Simulation summary

With ωB97M-V/C-PCM//B3LYP-D4, we obtain for aqueous-phase scission of the germanium–silicon bond in Ge(SiH<sub>3</sub>)<sub>2</sub>(OH)-SiH<sub>3</sub> (a molecular model for SiGe) by HF (3 further explicit waters, etchant at 1 mol/L, direct path with no adduct) (remark: this method missed its lab check; ωB97M-V's barriers for Ge and SiGe are far above those from measured etch rates) a Gibbs energy of activation at 25 °C taken as the largest increase from the reactants or any preceding minimum of 166.7 kJ mol⁻¹ and a common logarithm of the transition-state theory (TST) rate per bond per second in 1 molar etchant at 25 °C of -16.4.
Calculations on an O atom (bonded to 2 In and 2 Ga at 1.89 to 2.45 Å) in amorphous In-Ga oxide (In:Ga = 3:1) (defect-free, quenched sample 1) with HSE06 on r2SCAN geometries (remark: such values missed their lab check; a learned potential made the glass) yield a C_Q (e²qQ/h) of ¹⁷O of 3.19 MHz.
With PBEsol + Boltzmann transport, we obtain for NiAl(110) (CsCl structure type) with a single Ti atom adsorbed per surface supercell (93 Å² surface cell) (remark: the same calculation in r2SCAN missed its lab check on pure metals) a degree of diffuse electron scattering, 1 - p (0 when purely specular) of 0.555, a (ρ<sub>film</sub> − ρ<sub>0</sub>)·t/2 for a thick film with two identical surfaces, averaged over current directions of 7.64 μΩ cm nm, a (ρ<sub>film</sub> − ρ<sub>0</sub>)·t/2 for a thick film with two identical surfaces, j ∥ [001] of 6.37 μΩ cm nm, a (ρ<sub>film</sub> − ρ<sub>0</sub>)·t/2 for a thick film with two identical surfaces, j ∥ [1-10] of 8.90 μΩ cm nm, a diffuse scattering cross-section per defect, σ<sub>diff</sub> of 33.7 Å² and a defect contribution to resistivity times film thickness, relative to the clean surface and normalized to 1 defect/nm² of 4.64 μΩ cm nm.
Calculations on the gas-phase reaction GeMe3(O2CH) → GeMe3 + O2CH with a collision-limit estimate on r2SCAN-D4//PBE0-D3(BJ) (remark: not checked against measurements) yield a log10(k∞,max/s⁻¹) at 200 °C of -24.8, a log10(k∞,max/s⁻¹) at 300 °C of -17.2 and a log10(k∞,max/s⁻¹) at 400 °C of -11.8.